Calculations on CoCaNa₂Cl₆ (R3) with r2SCAN+U shifted to the HSE06 gap yield a n(0) of 1.68, an electronic dielectric constant of 2.82, an index of refraction at 589 nm of 1.70, an optical birefringence (λ → ∞) of 0.001, a birefringence at 589 nm of 0.001 and an Abbe no. of 41.